Calculated properties

Within N12-SX, Mo2S3Te (space group P2/m) is found to have a calculated smallest direct gap of 1.748 eV.